Computed values

| crystal | case | theory | remark | result |
|---|---|---|---|---|
| adsorbed SiH3 on Ir(111) bearing 1.9 preadsorbed 1,1,1,5,5,5-hexafluoroacetylacetonate (hfac) groups per nm² | 1.61 nm² cell, hfac: hexafluoroacetylacetonate | rev-vdW-DF2 | a bond is so stretched that an adsorbate may be little more than its pieces; an adsorbed state may be short-lived | d(Si_ads–Ir_surf), shortest 2.34 Å; d(H_ads–Ir_surf), shortest 1.62 Å; internal Si-H bond length of the adsorbate 1.50 Å |
| SiH3SiHSiH3 adsorbed on Si-terminated IrSi(011) (axes b < a < c) carrying 5.1 preadsorbed F per nm² | surface cell area 1.57 nm² | rev-vdW-DF2 | a bond is so stretched that an adsorbate may be little more than its pieces; an adsorbed state may be short-lived | d(Si_ads–Ir_surf), shortest 2.35 Å; d(H_ads–Ir_surf), shortest 1.62 Å; shortest bond from adsorbate Si to surface Si 2.93 Å; d_max(Si-H) within the adsorbate 1.79 Å; maximum Si–Si bond distance in the adsorbate 2.37 Å |